{"compound": "orthorhombic TaLiCs2O4", "space_group": "Pca2_1", "method": "r²SCANh", "enthalpy of formation [eV atom⁻¹]": -2.49}
{"compound": "(100) orthorhombic RhSrO3 surface", "space_group": "Pnma", "method": "r²SCAN", "surface energy γ [J m-2]": 1.24}
{"compound": "orthorhombic In6Rb2As4Se", "space_group": "Fmm2", "method": "HSE", "calculated smallest valence-to-conduction band separation at the same k-point [eV]": 1.20}
{"compound": "(021) orthorhombic Hf4Rb4Ge3O16 surface", "space_group": "Pba2", "method": "r²SCAN", "remark": "perhaps lowered by a distortion", "surface energy γ [J m-2]": 0.83}